Simulation summary

formula	space group	case	functional	V/N [Å^3/atom]
PrBeN	Cmcm	-	r2SCAN+rVV10	15.6
CuAlSnS<sub>4</sub>	No. 74	-	r2SCAN+rVV10	18.8
Bi<sub>25</sub>AlO<sub>40</sub>	No. 195	treated as non-magnetic	DFT (r2SCAN)	16.2
HfCuAl	Amm2	-	DFT (r2SCAN)	15.8